DFT results

hydroxyl-covered β-Ga2O3(010) surface bearing 5.8 terminal and 5.8 bridging OH groups nm⁻², reaction OH* + NH3 → NH2* + H2O (surface group's replacement), 1.37 nm² surface cell by r2SCAN+rVV10 -> net charge of the reacting Ga atom from Bader analysis of the transition state 1.98 e, net charge of the reacting O atom from Bader analysis of the transition state -1.26 e, net charge of the reacting N atom from Bader analysis of the transition state -1.27 e, net charge of the reacting H atom from Bader analysis of the transition state 0.60 e
otherwise uncovered (10-10) GaN at a lateral lattice strain of −1.5%, reaction CH3* + H* → CH4(g) (recombinative desorption) at two bonded surface atoms (Ga-CH3 and N-H), 1.28 nm² surface cell by r2SCAN+rVV10 -> net charge of the reacting Ga atom from Bader analysis of the transition state 1.66 e, net charge of the reacting N atom from Bader analysis of the transition state -1.62 e, net charge of the reacting H atom from Bader analysis of the transition state 0.35 e, net charge of the reacting C atom from Bader analysis of the transition state -0.47 e